monoclinic PdPt$_{5}$Cu$_{4}$ (P2/m, no. 10)
functional: EAM (force field)
transverse speed of sound in a polycrystal: 1.808 km/s
elastic Debye temperature: 254.0 K